- LiSr₃TaO₆ (R3̄c, rhombohedral): PBE heat of formation -2.82 eV/atom
- Ni6MoSi6 (P6/mmm): r²SCAN (remark: without LO-TO splitting) highest optical phonon frequency at Γ 477 cm-1
- Li₂O₃ (Pn3̄m, cubic): r²SCAN D_calc 2.377 g/cc, average nearest-neighbor distance ⟨d_NN⟩ 1.915 Å, lattice parameter a 4.421 Å, mean Li-site bond distance (CN = 6) 1.915 Å
- SnSi₃Ge₄ (Pmm2, orthorhombic): r²SCAN lowest zone-center optical phonon frequency (negative if imaginary) 67.29 cm-1